Calculated properties

Within Boltzmann equation in the hybrid HSE06, with Li's mass set to 28, Li2Se3Sn (Cc) (temperature: 300, mass of: Li, mass: 28.0) is found to have a relative coherence contribution to the lattice thermal conductivity at 300 K (BTE, HSE06, mass of one element modified) of 5.86 %, a Γ_4ph/Γ_total of heat-carrying modes (300 K, BTE, HSE06, modified mass for one element) of 13.4 %, a 50% heat accumulation mean free path Λ50 at 300 K from the Boltzmann transport equation (HSE06, mass substitution on one element) of 48.5 nm, an a-axis lattice thermal conductivity at 300 K (BTE, HSE06, atomic mass of one element modified) of 2.00 W/mK, a BTE-calculated LTC along the b axis at 300 K using the HSE06 hybrid functional with one element assigned a different mass of 1.81 W/mK and a HSE06 phonon thermal conductivity in the c direction at 300 K from the Boltzmann transport equation with the mass of one atomic species changed of 2.71 W/mK.

Within Boltzmann equation in the hybrid HSE06, with In's mass set to 24.3, Mg2InSbN4 (Pmn21) (temperature: 300, mass of: In, mass: 24.3) is found to have a relative coherence contribution to the lattice thermal conductivity at 300 K (BTE, HSE06, mass of one element modified) of 0.33 %, a Γ_4ph/Γ_total of heat-carrying modes (300 K, BTE, HSE06, modified mass for one element) of 2.3 %, a 50% heat accumulation mean free path Λ50 at 300 K from the Boltzmann transport equation (HSE06, mass substitution on one element) of 327.2 nm, an a-axis lattice thermal conductivity at 300 K (BTE, HSE06, atomic mass of one element modified) of 59.89 W/mK, a BTE-calculated LTC along the b axis at 300 K using the HSE06 hybrid functional with one element assigned a different mass of 45.01 W/mK and a HSE06 phonon thermal conductivity in the c direction at 300 K from the Boltzmann transport equation with the mass of one atomic species changed of 57.33 W/mK.

Within Boltzmann equation in the hybrid HSE06, with Ba's mass set to 24, BaGa2Se6Si (P1) (temperature: 300, mass of: Ba, mass: 24.0) is found to have a relative coherence contribution to the lattice thermal conductivity at 300 K (BTE, HSE06, mass of one element modified) of 14.66 %, a Γ_4ph/Γ_total of heat-carrying modes (300 K, BTE, HSE06, modified mass for one element) of 11.1 %, a 50% heat accumulation mean free path Λ50 at 300 K from the Boltzmann transport equation (HSE06, mass substitution on one element) of 15.2 nm, an a-axis lattice thermal conductivity at 300 K (BTE, HSE06, atomic mass of one element modified) of 0.86 W/mK, a BTE-calculated LTC along the b axis at 300 K using the HSE06 hybrid functional with one element assigned a different mass of 0.88 W/mK and a HSE06 phonon thermal conductivity in the c direction at 300 K from the Boltzmann transport equation with the mass of one atomic species changed of 0.91 W/mK.

InN2Sc (Pmc21) (temperature: 300, mass of: In, mass: 69.7) was studied in Boltzmann equation in the hybrid HSE06, with In's mass set to 69.7, where its relative coherence contribution to the lattice thermal conductivity at 300 K (BTE, HSE06, mass of one element modified) equals 0.00 %, its Γ_4ph/Γ_total of heat-carrying modes (300 K, BTE, HSE06, modified mass for one element) equals 4.0 %, its 50% heat accumulation mean free path Λ50 at 300 K from the Boltzmann transport equation (HSE06, mass substitution on one element) equals 177.3 nm, its a-axis lattice thermal conductivity at 300 K (BTE, HSE06, atomic mass of one element modified) equals 69.61 W/mK, its BTE-calculated LTC along the b axis at 300 K using the HSE06 hybrid functional with one element assigned a different mass equals 52.64 W/mK and its HSE06 phonon thermal conductivity in the c direction at 300 K from the Boltzmann transport equation with the mass of one atomic species changed equals 60.39 W/mK.

S3Sr2Zn (Pnma) (temperature: 300, mass of: Sr, mass: 137.3) was studied in Boltzmann equation in the hybrid HSE06, with Sr's mass set to 137.3, where its relative coherence contribution to the lattice thermal conductivity at 300 K (BTE, HSE06, mass of one element modified) equals 10.15 %, its Γ_4ph/Γ_total of heat-carrying modes (300 K, BTE, HSE06, modified mass for one element) equals 8.7 %, its 50% heat accumulation mean free path Λ50 at 300 K from the Boltzmann transport equation (HSE06, mass substitution on one element) equals 21.8 nm, its a-axis lattice thermal conductivity at 300 K (BTE, HSE06, atomic mass of one element modified) equals 1.29 W/mK, its BTE-calculated LTC along the b axis at 300 K using the HSE06 hybrid functional with one element assigned a different mass equals 2.37 W/mK and its HSE06 phonon thermal conductivity in the c direction at 300 K from the Boltzmann transport equation with the mass of one atomic species changed equals 1.15 W/mK.

Within Boltzmann equation in the hybrid HSE06, with Si's mass set to 72.6, alpha-C2S (P-3m1) (temperature: 300, mass of: Si, mass: 72.6) is found to have a relative coherence contribution to the lattice thermal conductivity at 300 K (BTE, HSE06, mass of one element modified) of 9.26 %, a Γ_4ph/Γ_total of heat-carrying modes (300 K, BTE, HSE06, modified mass for one element) of 14.1 %, a 50% heat accumulation mean free path Λ50 at 300 K from the Boltzmann transport equation (HSE06, mass substitution on one element) of 9.8 nm, an a-axis lattice thermal conductivity at 300 K (BTE, HSE06, atomic mass of one element modified) of 2.56 W/mK, a BTE-calculated LTC along the b axis at 300 K using the HSE06 hybrid functional with one element assigned a different mass of 2.56 W/mK and a HSE06 phonon thermal conductivity in the c direction at 300 K from the Boltzmann transport equation with the mass of one atomic species changed of 6.46 W/mK.

chalcopyrite magnesium silicon arsenide (I-42d) (temperature: 300, mass of: Mg, mass: 65.4) was studied in Boltzmann equation in the hybrid HSE06, with Mg's mass set to 65.4, where its relative coherence contribution to the lattice thermal conductivity at 300 K (BTE, HSE06, mass of one element modified) equals 1.09 %, its Γ_4ph/Γ_total of heat-carrying modes (300 K, BTE, HSE06, modified mass for one element) equals 8.9 %, its 50% heat accumulation mean free path Λ50 at 300 K from the Boltzmann transport equation (HSE06, mass substitution on one element) equals 185.2 nm, its a-axis lattice thermal conductivity at 300 K (BTE, HSE06, atomic mass of one element modified) equals 13.03 W/mK, its BTE-calculated LTC along the b axis at 300 K using the HSE06 hybrid functional with one element assigned a different mass equals 13.03 W/mK and its HSE06 phonon thermal conductivity in the c direction at 300 K from the Boltzmann transport equation with the mass of one atomic species changed equals 11.79 W/mK.

corundum-type Mg4O9Ta2 (temperature: 300, grain: 20, mass of: Ta, mass: 24.3) was studied in Boltzmann equation in the hybrid HSE06, with Ta's mass set to 24.3, where its relative coherence contribution to the lattice thermal conductivity at 300 K (BTE, HSE06, mass of one element modified) equals 9.29 %, its Γ_4ph/Γ_total of heat-carrying modes (300 K, BTE, HSE06, modified mass for one element) equals 5.3 %, its 50% heat accumulation mean free path Λ50 at 300 K from the Boltzmann transport equation (HSE06, mass substitution on one element) equals 28.9 nm, its a-axis lattice thermal conductivity at 300 K (BTE, HSE06, atomic mass of one element modified) equals 9.44 W/mK, its BTE-calculated LTC along the b axis at 300 K using the HSE06 hybrid functional with one element assigned a different mass equals 9.44 W/mK and its HSE06 phonon thermal conductivity in the c direction at 300 K from the Boltzmann transport equation with the mass of one atomic species changed equals 9.71 W/mK.

hafnon (hafnium orthosilicate) (temperature: 300, grain: 20, mass of: Hf, mass: 28.1) was studied in Boltzmann equation in the hybrid HSE06, with Hf's mass set to 28.1, where its relative coherence contribution to the lattice thermal conductivity at 300 K (BTE, HSE06, mass of one element modified) equals 2.53 %, its Γ_4ph/Γ_total of heat-carrying modes (300 K, BTE, HSE06, modified mass for one element) equals 4.0 %, its 50% heat accumulation mean free path Λ50 at 300 K from the Boltzmann transport equation (HSE06, mass substitution on one element) equals 52.5 nm, its a-axis lattice thermal conductivity at 300 K (BTE, HSE06, atomic mass of one element modified) equals 28.92 W/mK, its BTE-calculated LTC along the b axis at 300 K using the HSE06 hybrid functional with one element assigned a different mass equals 28.92 W/mK and its HSE06 phonon thermal conductivity in the c direction at 300 K from the Boltzmann transport equation with the mass of one atomic species changed equals 37.13 W/mK.

Within Boltzmann equation in the hybrid HSE06, with N's mass set to 28, MoN3Y (C2/c) (temperature: 300, mass of: N, mass: 28.0) is found to have a relative coherence contribution to the lattice thermal conductivity at 300 K (BTE, HSE06, mass of one element modified) of 7.14 %, a Γ_4ph/Γ_total of heat-carrying modes (300 K, BTE, HSE06, modified mass for one element) of 4.9 %, a 50% heat accumulation mean free path Λ50 at 300 K from the Boltzmann transport equation (HSE06, mass substitution on one element) of 32.2 nm, an a-axis lattice thermal conductivity at 300 K (BTE, HSE06, atomic mass of one element modified) of 5.22 W/mK, a BTE-calculated LTC along the b axis at 300 K using the HSE06 hybrid functional with one element assigned a different mass of 4.42 W/mK and a HSE06 phonon thermal conductivity in the c direction at 300 K from the Boltzmann transport equation with the mass of one atomic species changed of 8.39 W/mK.

Within Boltzmann equation in the hybrid HSE06, with Zn's mass set to 24.3, Mg3Te4Zn (I-42m) (temperature: 300, grain: 20, mass of: Zn, mass: 24.3) is found to have a relative coherence contribution to the lattice thermal conductivity at 300 K (BTE, HSE06, mass of one element modified) of 0.84 %, a Γ_4ph/Γ_total of heat-carrying modes (300 K, BTE, HSE06, modified mass for one element) of 18.0 %, a 50% heat accumulation mean free path Λ50 at 300 K from the Boltzmann transport equation (HSE06, mass substitution on one element) of 226.0 nm, an a-axis lattice thermal conductivity at 300 K (BTE, HSE06, atomic mass of one element modified) of 14.46 W/mK, a BTE-calculated LTC along the b axis at 300 K using the HSE06 hybrid functional with one element assigned a different mass of 14.46 W/mK and a HSE06 phonon thermal conductivity in the c direction at 300 K from the Boltzmann transport equation with the mass of one atomic species changed of 13.84 W/mK.

GaGeO3 (P-31m) (temperature: 300, mass of: Ga, mass: 280.0) was studied in Boltzmann equation in the hybrid HSE06, with Ga's mass set to 280, where its relative coherence contribution to the lattice thermal conductivity at 300 K (BTE, HSE06, mass of one element modified) equals 1.43 %, its Γ_4ph/Γ_total of heat-carrying modes (300 K, BTE, HSE06, modified mass for one element) equals 3.9 %, its 50% heat accumulation mean free path Λ50 at 300 K from the Boltzmann transport equation (HSE06, mass substitution on one element) equals 467.3 nm, its a-axis lattice thermal conductivity at 300 K (BTE, HSE06, atomic mass of one element modified) equals 22.31 W/mK, its BTE-calculated LTC along the b axis at 300 K using the HSE06 hybrid functional with one element assigned a different mass equals 22.31 W/mK and its HSE06 phonon thermal conductivity in the c direction at 300 K from the Boltzmann transport equation with the mass of one atomic species changed equals 16.05 W/mK.

Within Boltzmann equation in the hybrid HSE06, with In's mass set to 69.7, AlAs2In (R3m) (temperature: 300, grain: 20, mass of: In, mass: 69.7) is found to have a relative coherence contribution to the lattice thermal conductivity at 300 K (BTE, HSE06, mass of one element modified) of 0.21 %, a Γ_4ph/Γ_total of heat-carrying modes (300 K, BTE, HSE06, modified mass for one element) of 11.7 %, a 50% heat accumulation mean free path Λ50 at 300 K from the Boltzmann transport equation (HSE06, mass substitution on one element) of 216.2 nm, an a-axis lattice thermal conductivity at 300 K (BTE, HSE06, atomic mass of one element modified) of 33.68 W/mK, a BTE-calculated LTC along the b axis at 300 K using the HSE06 hybrid functional with one element assigned a different mass of 33.68 W/mK and a HSE06 phonon thermal conductivity in the c direction at 300 K from the Boltzmann transport equation with the mass of one atomic species changed of 26.43 W/mK.

BeHg3S4 (I-42m) (temperature: 300, mass of: Hg, mass: 112.4) was studied in Boltzmann equation in the hybrid HSE06, with Hg's mass set to 112.4, where its relative coherence contribution to the lattice thermal conductivity at 300 K (BTE, HSE06, mass of one element modified) equals 12.29 %, its Γ_4ph/Γ_total of heat-carrying modes (300 K, BTE, HSE06, modified mass for one element) equals 28.4 %, its 50% heat accumulation mean free path Λ50 at 300 K from the Boltzmann transport equation (HSE06, mass substitution on one element) equals 61.6 nm, its a-axis lattice thermal conductivity at 300 K (BTE, HSE06, atomic mass of one element modified) equals 1.56 W/mK, its BTE-calculated LTC along the b axis at 300 K using the HSE06 hybrid functional with one element assigned a different mass equals 1.56 W/mK and its HSE06 phonon thermal conductivity in the c direction at 300 K from the Boltzmann transport equation with the mass of one atomic species changed equals 1.44 W/mK.

La2CrO6 (C2/c) (temperature: 300, mass of: Cr, mass: 32.1) was studied in Boltzmann equation in the hybrid HSE06, with Cr's mass set to 32.1, where its relative coherence contribution to the lattice thermal conductivity at 300 K (BTE, HSE06, mass of one element modified) equals 21.63 %, its Γ_4ph/Γ_total of heat-carrying modes (300 K, BTE, HSE06, modified mass for one element) equals 19.9 %, its 50% heat accumulation mean free path Λ50 at 300 K from the Boltzmann transport equation (HSE06, mass substitution on one element) equals 6.5 nm, its a-axis lattice thermal conductivity at 300 K (BTE, HSE06, atomic mass of one element modified) equals 1.22 W/mK, its BTE-calculated LTC along the b axis at 300 K using the HSE06 hybrid functional with one element assigned a different mass equals 2.16 W/mK and its HSE06 phonon thermal conductivity in the c direction at 300 K from the Boltzmann transport equation with the mass of one atomic species changed equals 2.31 W/mK.

B6As (R-3m) (temperature: 300, mass of: As, mass: 31.0) was studied in Boltzmann equation in the hybrid HSE06, with As's mass set to 31, where its relative coherence contribution to the lattice thermal conductivity at 300 K (BTE, HSE06, mass of one element modified) equals 0.00 %, its Γ_4ph/Γ_total of heat-carrying modes (300 K, BTE, HSE06, modified mass for one element) equals 1.0 %, its 50% heat accumulation mean free path Λ50 at 300 K from the Boltzmann transport equation (HSE06, mass substitution on one element) equals 586.2 nm, its a-axis lattice thermal conductivity at 300 K (BTE, HSE06, atomic mass of one element modified) equals 195.04 W/mK, its BTE-calculated LTC along the b axis at 300 K using the HSE06 hybrid functional with one element assigned a different mass equals 195.04 W/mK and its HSE06 phonon thermal conductivity in the c direction at 300 K from the Boltzmann transport equation with the mass of one atomic species changed equals 177.69 W/mK.

sulvanite-type copper vanadium telluride (P-43m) (temperature: 300, mass of: V, mass: 181.0) was studied in Boltzmann equation in the hybrid HSE06, with V's mass set to 181, where its relative coherence contribution to the lattice thermal conductivity at 300 K (BTE, HSE06, mass of one element modified) equals 1.21 %, its Γ_4ph/Γ_total of heat-carrying modes (300 K, BTE, HSE06, modified mass for one element) equals 10.5 %, its 50% heat accumulation mean free path Λ50 at 300 K from the Boltzmann transport equation (HSE06, mass substitution on one element) equals 85.8 nm, its a-axis lattice thermal conductivity at 300 K (BTE, HSE06, atomic mass of one element modified) equals 4.46 W/mK, its BTE-calculated LTC along the b axis at 300 K using the HSE06 hybrid functional with one element assigned a different mass equals 4.46 W/mK and its HSE06 phonon thermal conductivity in the c direction at 300 K from the Boltzmann transport equation with the mass of one atomic species changed equals 4.46 W/mK.

Within Boltzmann equation in the hybrid HSE06, with O's mass set to 16.5, cubic pyrochlore yttrium pyrogermanate (temperature: 300, grain: 20, mass of: O, mass: 16.5) is found to have a relative coherence contribution to the lattice thermal conductivity at 300 K (BTE, HSE06, mass of one element modified) of 10.21 %, a Γ_4ph/Γ_total of heat-carrying modes (300 K, BTE, HSE06, modified mass for one element) of 11.0 %, a 50% heat accumulation mean free path Λ50 at 300 K from the Boltzmann transport equation (HSE06, mass substitution on one element) of 36.8 nm, an a-axis lattice thermal conductivity at 300 K (BTE, HSE06, atomic mass of one element modified) of 6.01 W/mK, a BTE-calculated LTC along the b axis at 300 K using the HSE06 hybrid functional with one element assigned a different mass of 6.01 W/mK and a HSE06 phonon thermal conductivity in the c direction at 300 K from the Boltzmann transport equation with the mass of one atomic species changed of 6.01 W/mK.

Within Boltzmann equation in the hybrid HSE06, with Pb's mass set to 118.7, Ga4O8Pb (C2/m) (temperature: 300, mass of: Pb, mass: 118.7) is found to have a relative coherence contribution to the lattice thermal conductivity at 300 K (BTE, HSE06, mass of one element modified) of 4.18 %, a Γ_4ph/Γ_total of heat-carrying modes (300 K, BTE, HSE06, modified mass for one element) of 7.0 %, a 50% heat accumulation mean free path Λ50 at 300 K from the Boltzmann transport equation (HSE06, mass substitution on one element) of 39.7 nm, an a-axis lattice thermal conductivity at 300 K (BTE, HSE06, atomic mass of one element modified) of 6.68 W/mK, a BTE-calculated LTC along the b axis at 300 K using the HSE06 hybrid functional with one element assigned a different mass of 12.75 W/mK and a HSE06 phonon thermal conductivity in the c direction at 300 K from the Boltzmann transport equation with the mass of one atomic species changed of 8.97 W/mK.

Ca2VN3 (C2/c) (temperature: 300, mass of: Ca, mass: 138.9) was studied in Boltzmann equation in the hybrid HSE06, with Ca's mass set to 138.9, where its relative coherence contribution to the lattice thermal conductivity at 300 K (BTE, HSE06, mass of one element modified) equals 16.16 %, its Γ_4ph/Γ_total of heat-carrying modes (300 K, BTE, HSE06, modified mass for one element) equals 7.9 %, its 50% heat accumulation mean free path Λ50 at 300 K from the Boltzmann transport equation (HSE06, mass substitution on one element) equals 18.2 nm, its a-axis lattice thermal conductivity at 300 K (BTE, HSE06, atomic mass of one element modified) equals 2.60 W/mK, its BTE-calculated LTC along the b axis at 300 K using the HSE06 hybrid functional with one element assigned a different mass equals 2.20 W/mK and its HSE06 phonon thermal conductivity in the c direction at 300 K from the Boltzmann transport equation with the mass of one atomic species changed equals 2.36 W/mK.

Within Boltzmann equation in the hybrid HSE06, with Ga's mass set to 52, GaInO6Te (P321) (temperature: 300, mass of: Ga, mass: 52.0) is found to have a relative coherence contribution to the lattice thermal conductivity at 300 K (BTE, HSE06, mass of one element modified) of 5.21 %, a Γ_4ph/Γ_total of heat-carrying modes (300 K, BTE, HSE06, modified mass for one element) of 2.5 %, a 50% heat accumulation mean free path Λ50 at 300 K from the Boltzmann transport equation (HSE06, mass substitution on one element) of 90.9 nm, an a-axis lattice thermal conductivity at 300 K (BTE, HSE06, atomic mass of one element modified) of 8.47 W/mK, a BTE-calculated LTC along the b axis at 300 K using the HSE06 hybrid functional with one element assigned a different mass of 8.47 W/mK and a HSE06 phonon thermal conductivity in the c direction at 300 K from the Boltzmann transport equation with the mass of one atomic species changed of 9.27 W/mK.

Within Boltzmann equation in the hybrid HSE06, with Y's mass set to 45, yttrium indium oxide (R-3) (temperature: 300, mass of: Y, mass: 45.0) is found to have a relative coherence contribution to the lattice thermal conductivity at 300 K (BTE, HSE06, mass of one element modified) of 3.75 %, a Γ_4ph/Γ_total of heat-carrying modes (300 K, BTE, HSE06, modified mass for one element) of 3.2 %, a 50% heat accumulation mean free path Λ50 at 300 K from the Boltzmann transport equation (HSE06, mass substitution on one element) of 74.6 nm, an a-axis lattice thermal conductivity at 300 K (BTE, HSE06, atomic mass of one element modified) of 10.20 W/mK, a BTE-calculated LTC along the b axis at 300 K using the HSE06 hybrid functional with one element assigned a different mass of 10.20 W/mK and a HSE06 phonon thermal conductivity in the c direction at 300 K from the Boltzmann transport equation with the mass of one atomic species changed of 9.37 W/mK.

Au2MgO4 (I41/amd) (temperature: 300, mass of: Au, mass: 63.5) was studied in Boltzmann equation in the hybrid HSE06, with Au's mass set to 63.5, where its relative coherence contribution to the lattice thermal conductivity at 300 K (BTE, HSE06, mass of one element modified) equals 2.19 %, its Γ_4ph/Γ_total of heat-carrying modes (300 K, BTE, HSE06, modified mass for one element) equals 9.8 %, its 50% heat accumulation mean free path Λ50 at 300 K from the Boltzmann transport equation (HSE06, mass substitution on one element) equals 61.9 nm, its a-axis lattice thermal conductivity at 300 K (BTE, HSE06, atomic mass of one element modified) equals 42.70 W/mK, its BTE-calculated LTC along the b axis at 300 K using the HSE06 hybrid functional with one element assigned a different mass equals 42.70 W/mK and its HSE06 phonon thermal conductivity in the c direction at 300 K from the Boltzmann transport equation with the mass of one atomic species changed equals 5.81 W/mK.

Tm3Au3Sb4 (I-43d) (temperature: 300, mass of: Sb, mass: 209.0) was studied in Boltzmann equation in the hybrid HSE06, with Sb's mass set to 209, where its relative coherence contribution to the lattice thermal conductivity at 300 K (BTE, HSE06, mass of one element modified) equals 10.97 %, its Γ_4ph/Γ_total of heat-carrying modes (300 K, BTE, HSE06, modified mass for one element) equals 5.2 %, its 50% heat accumulation mean free path Λ50 at 300 K from the Boltzmann transport equation (HSE06, mass substitution on one element) equals 39.9 nm, its a-axis lattice thermal conductivity at 300 K (BTE, HSE06, atomic mass of one element modified) equals 1.33 W/mK, its BTE-calculated LTC along the b axis at 300 K using the HSE06 hybrid functional with one element assigned a different mass equals 1.33 W/mK and its HSE06 phonon thermal conductivity in the c direction at 300 K from the Boltzmann transport equation with the mass of one atomic species changed equals 1.33 W/mK.